DFT results

When Cd2ZnSeSTe [Pmn21] (2 + 2 superlattice) is calculated with HSE06@PBE, the calculated band-gap energy is 1.18 eV.
We ran r2SCAN on orthorhombic CsO [Immm, orthorhombic] and found that its calculated band-gap energy is 2.13 eV.
We ran PBEsol+D3(BJ) on Al2GaInAs3Sb [P1, no. 1] (1 + 1 superlattice) and found that its calculated band-gap energy is 0.58 eV.
When trigonal Cd<sub>2</sub>SeTe [P3m1, trigonal] is calculated with HSE06, the calculated band-gap energy is 0.72 eV.
When monoclinic TaSnSe<sub>2</sub>S<sub>2</sub> [Pm, monoclinic] (1/1 SL) is calculated with PBE+D3(BJ), the calculated band-gap energy is 0.00 eV.
When trigonal Ni<sub>2</sub>SnBi [P-3m1, trigonal] (4/4 SL) is calculated with LAK, the calculated band-gap energy is 0.00 eV.
We ran HSE06 on CdHgZn2Se2Te2 [Pc] (2 + 2 superlattice) and found that its calculated band-gap energy is 1.15 eV.
When In2Ga2P2SbAs [P3m1] (1 + 1 superlattice) is calculated with rSCAN, the calculated band-gap energy is 0.00 eV.